formula & symmetry & functional & remark & result \\
\hline
Nd$_{2}$Au$_{5}$Zn$_{5}$(001) surface & #47 & r²SCAN & - & surface energy 1.05 J/m2 \\
Pd$_{13}$B$_{2}$(103) surface & #2 & RPBE & on (103), next to Pd & barrier to splitting gaseous H2O in RPBE 0.92 eV; barrier to splitting adsorbed H2O in RPBE 1.15 eV; transition-state energy for splitting H2O in RPBE 0.917 eV; energy of H2O's fragments side by side in RPBE 0.28 eV \\